Simulation summary

DFT-PBEsol predicts that the (001) face of orthorhombic Co1 Fe1 Ni1 (space group #62) (11.2 Å film) has a work function Φ of 4.28 eV. DFT-r2SCAN gives the (010) surface of Rb2TiF5 (space group Immm) (12.6 Å film) a work function Φ of 2.41 eV. DFT-PBEsol gives the (100) face of tetragonal Ag2 Cu1 Sb1 Te4 (space group #121) (12.4 Å film) a work function Φ of 4.87 eV. r2SCAN+D3(BJ) predicts that the (100) face of tetragonal La1 Pt3 Sb1 (space group #107) (10.4 Å film) has a work function Φ of 3.76 eV. HISS predicts that the (101) surface of Ti3Sb (space group I4/mcm) (9.3 Å film) has a work function Φ of 3.60 eV. DFT (LDA) predicts that the (10-10) face of trigonal Ni3 Ti1 Zn2 (space group #164) (3.5 Å film) has a work function Φ of 3.89 eV. DFT-r2SCAN gives the (11-20) face of hexagonal Hf1 Po1 (space group #194) (3.7 Å film) a work function Φ of 3.56 eV. DFT (LDA) predicts that the (100) surface of CuNiO2 (space group C2/m) (12.1 Å film) has a work function Φ of 5.15 eV. r2SCAN+D3(BJ) gives the (10-10) surface of Ru3PtGa4 (space group R-3m) (4.9 Å film) a work function Φ of 4.78 eV. DFT-HSE06 predicts that the (100) face of tetragonal Al2 Pt5 Y1 (space group #139) (6.1 Å film) has a work function Φ of 4.38 eV. DFT-PBEsol predicts that the (10-10) face of trigonal Ag3 In1 Mg2 (space group #164) (16.2 Å film) has a work function Φ of 3.75 eV. DFT-r2SCAN predicts that the (11-20) face of hexagonal Cu1 Ge1 Sr1 (space group #187) (12.5 Å film) has a work function Φ of 3.51 eV. DFT (LDA) predicts that the (100) surface of LaGa2Al4 (space group Cmmm) (8.5 Å film) has a work function Φ of 4.11 eV. DFT-r2SCAN predicts that the (10-10) surface of Rh5Co (space group P-3m1) (6.9 Å film) (remark: doubtful) has a work function Φ of 4.70 eV. DFT-r2SCAN predicts that a (100) film of Ca6GaAl (about 13 Å thick ({110} on the underlying tetragonal axes)) has a work function Φ of 2.96 eV. r2SCAN+SOC predicts that the (100) face of monoclinic Au1 Pd4 Sn1 (space group #12) (16.7 Å film) has a work function Φ of 4.48 eV. DFT-r2SCAN gives the (100) face of monoclinic ordered GaAs0.5Sb0.5 (space group #4) (11.4 Å film) a work function Φ of 4.55 eV. mBEEF predicts that the (100) surface of LaRhAsO (space group P4/nmm) (8.2 Å film) has a work function Φ of 3.70 eV. DFT-PBEsol predicts that a film with its surfaces parallel to the (11-20) planes of Co1 Cu3 Ni1 (about 7 Å thick, with Pt for the outermost Co) has a work function Φ of 4.65 eV. DFT-r2SCAN gives the (001) face of tetragonal Pd4 Te1 (space group #114) (5.7 Å film) a work function Φ of 4.70 eV. HISS gives a (10-10) film of Hf6Sb2As (about 13 Å thick (on the ordered crystal's own axes), with Zr for the outermost Hf) a work function Φ of 3.98 eV. BLYP gives the (001) face of orthorhombic As1 Nb1 Ni1 (space group #62) (10.8 Å film) a work function Φ of 3.49 eV. DFT-PBEsol predicts that the (11-20) face of rhombohedral Al1 C1 Zr2 (space group #166) (8.2 Å film) has a work function Φ of 3.11 eV. PBEsol+SOC predicts that the (110) surface of MoCo3Al2 (space group P4/mmm) (3.9 Å film) has a work function Φ of 4.65 eV. DFT (LDA) predicts that the (001) face of cubic B12 Hf1 (space group #225) (11.0 Å film) has a work function Φ of 5.43 eV. DFT (LDA) predicts that a two-dimensional structure of orthorhombic S5 Ti1 (space group #63) (2 layers) has a work function Φ of 5.31 eV. HSE12s predicts that the (110) face of tetragonal Al1 Pd1 Zr2 (space group #123) (6.4 Å film) has a work function Φ of 3.90 eV. DFT-r2SCAN gives the (010) face of orthorhombic Mo1 Ta6 W5 (space group #71) (6.8 Å film) a work function Φ of 4.87 eV. HISS predicts that the (11-20) face of hexagonal Ag1 Co3 Ni2 (space group #187) (3.8 Å film) (remark: doubtful: the cells may be in different spin or electronic states, so their differences needn't come from the stated change) has a work function Φ of 4.38 eV. HISS gives the (10-10) face of hexagonal Al3 Ge2 Sc3 Zn1 (space group #189) (17.6 Å film) a work function Φ of 3.32 eV. DFT-HSE06 predicts that the (10-10) face of hexagonal Ca3 Ga1 In2 Mg3 (space group #189) (13.7 Å film) (remark: doubtful) has a work function Φ of 3.17 eV. r2SCAN+SOC predicts that the (11-20) face of hexagonal Bi1 In1 N2 Sc4 (space group #187) (4.9 Å film) has a work function Φ of 3.51 eV.